[DFT-r2SCAN] cubic ZnCr5Se8 (space group F-43m, #216), (111) face: E_surf = 0.69 J/m²
[HSE06 + spin-orbit coupling] interface of In0.1875Ga0.8125As0.125Sb0.875 with InxAl1−xAs (x = 0.1875), strained to In0.625Al0.375As (001): conduction band step from the first layer to the second layer = 0.0892 eV, valence band step from the second layer to the first layer = 1.12 eV, calculated bandgap of the first layer = 0.469 eV, calculated bandgap of the second layer = 1.68 eV
[r2SCAN+rVV10] P6/mmm VB2(10-11) on Cmc21 Bi2GeO5(110) (remark: this method failed a lab check: work of separation): W_sep = 0.839 J/m²
[r2SCAN+rVV10] Fm-3m PbS(100) on Fm-3m CsF(100), fit 2: W_sep = 0.295 J/m², minimum interfacial distance = 2.37 angstrom, dipole-induced potential shift at the interface = 1.06 eV